First-principles data

[HSE06 hybrid DFT] 4H-SiC, Cᵢ-P_Si, 4H polytype, charge +1, spin 1, on the hexagonal site of Si, about Cs symmetry, nucleus: Si with 4 C at 1.82 to 1.90 Å, 2.56 Å from the atom with the most spin: net spin on the atom (in its Voronoi cell) = 0.034 electrons, net s spin on the atom (in its PAW sphere) = 0.006 electrons, net p spin on the atom (in its PAW sphere) = 0.006 electrons, net d spin on the atom (in its PAW sphere) = 0.015 electrons
[transition-state theory on ωB97M(2)//PBE0-D3(BJ)] gas-phase reaction AsH2(nPr) → AsH + C3H8 (remark: not checked against measurements; the products need a change of spin): log10 of the high-pressure rate constant in s⁻¹ (200 °C) = -9.3, log10 of the high-pressure rate constant in s⁻¹ (300 °C) = -5.3, log10 of the high-pressure rate constant in s⁻¹ (400 °C) = -2.5
[rev-vdW-DF2] MeCHO adsorbed on Ru(0001), with a quarter layer of O in hcp hollows (2×2), coverage 0.99 per nm², intact: shortest bond from adsorbate O to surface Ru = 2.12 Å
[rev-vdW-DF2] SiClI₂_ads → SiI₂_ads + Cl_ads on silicon-terminated Mo₃Si(110) (remark: this method missed its lab check): activation barrier from the adsorbed reactant = 0.63 eV
[scalar-relativistic r2SCAN] isolated neutral P–Hf atom pair, lowest electronic state found, classical scattering by the repulsive part of the potential, by centre-of-mass energy (remark: not checked against measurements): momentum-transfer cross section (at 100 eV) = 3.96 Å², momentum-transfer cross section (at 300 eV) = 2.44 Å², momentum-transfer cross section (at 1000 eV) = 1.27 Å², momentum-transfer cross section (at 3000 eV) = 0.650 Å²
[transition-state theory on ωB97M-V//PBE0-D3(BJ)] gas-phase reaction HfEt(NMe2)3 → HfH(NMe2)3 + C2H4 (remark: not checked against measurements): log10 of the high-pressure rate constant in s⁻¹ (200 °C) = -3.9, log10 of the high-pressure rate constant in s⁻¹ (300 °C) = -1.0, log10 of the high-pressure rate constant in s⁻¹ (400 °C) = 1.1
[LAK on r2SCAN geometries] low-density non-crystalline InGaZnO₄ (mass density 4.75 g/cm³), O atom (bonded to 2 Ga and 1 Zn at 1.84 to 1.95 Å), defect-free, quenched sample 6 (remark: such values missed their lab check; a learned potential made the glass): quadrupole coupling C_Q of ¹⁷O = 4.57 MHz
[r2SCAN+rVV10//rev-vdW-DF2] adsorbed SiHCl₂ on Co/Si-terminated CoSi₂(110) (remark: the same calculation in rev-vdW-DF2 missed its lab check): formation energy (against HCl(g), SiH4(g) and H2(g)) = -2.90 eV
[ωB97X-D3(BJ)] gaseous GeH, name: germylidyne radical: Ge-H distance = 1.594 Å
[HSE06-D3(BJ)//r2SCAN+rVV10] amorphous Al₂O₃ with 7.2 OH/nm², inhibitor layer of (dimethylamino)dimethyl(octyl)silane (bound by SiMe2(nOct)(NMe2) + H* → SiC10H23* + C2H7N), 1.11 nm² cell (remark: r2SCAN+rVV10 missed its lab check on layers' densities and losses; one patch of a glass that a learned potential made; the slab has a lower form): reaction energy per added molecule (from 0 to 0.9 per nm²) = -1.81 eV, reaction energy per added molecule (from 0.9 to 1.8 per nm²) = -1.30 eV, reaction energy per added molecule (from 1.8 to 2.7 per nm²) = -1.28 eV, reaction energy per added molecule (from 2.7 to 3.6 per nm²) = -0.78 eV
[RPBE//rev-vdW-DF2] Ti(CH₃)Cl₃/γ-TiAl(110) (Al-terminated) (remark: the same calculation in rev-vdW-DF2 missed its lab check): adsorption energy (negative if bound) = -1.13 eV, formation energy (against Ti(s), CH4(g), HCl(g) and H2(g)) = -3.95 eV
[HSE06 hybrid DFT] C40 NbSi₂ [P6₂22], r2SCAN structure: ballistic conductance per area (across the (0001) plane) = 0.340 ×10¹⁵ S/m², ballistic conductance per area (across the (10-10) plane) = 0.349 ×10¹⁵ S/m², ballistic conductance per area (across the (11-20) plane) = 0.364 ×10¹⁵ S/m², ballistic conductance per area (across the (10-11) plane) = 0.376 ×10¹⁵ S/m²
[RPBE//rev-vdW-DF2] surface reaction CH₃CH₂OH_ads → CH₃CHOH_ads + H_ads on single-crystal W(110) (remark: not checked against measurements): reaction energy (each species adsorbed separately) = -0.24 eV
[RPBE//rev-vdW-DF2] reaction TiCl4* + Si* → TiCl3* + SiCl* on Si-terminated TiSi(210) (axes b < c < a) (remark: a lower minimum lies just before the saddle): activation barrier from the separately adsorbed reactants = 0.91 eV
[LAK on r2SCAN geometries] a-InGaO (In:Ga = 1:2), Ga atom (neighbours O at 1.81, 1.81 and 1.83 Å; nearest metal Ga at 2.76 Å; 2.3 Å from the defect) at an O vacancy (charge +1; the missing O was bonded to 4 Ga; nearest metals Ga at 1.9 Å, Ga at 2.3 Å, Ga at 2.3 Å, Ga at 2.4 Å and Ga at 3.2 Å) (remark: not checked against measurements; a learned potential made the glass; the isotropic part lacks core polarization; this form is never the stable one in HSE06): isotropic ⁶⁹Ga hyperfine coupling = 61.0 MHz, principal ⁶⁹Ga hyperfine value (smallest in size) = 23.0 MHz, principal ⁶⁹Ga hyperfine value (middle in size) = 25.0 MHz, principal ⁶⁹Ga hyperfine value (largest in size) = 134 MHz
[r2SCAN meta-GGA] Al₂Cu [I4/mcm], Sn_Al defect: relaxation volume (192-site supercell) = 9.3 Å³, distance from the defect atom to the nearest Cu atom = 2.65 Å, displacement of the Sn defect atom from the center of its site = 0.12 Å, Bader charge of the Sn defect atom = -0.35 e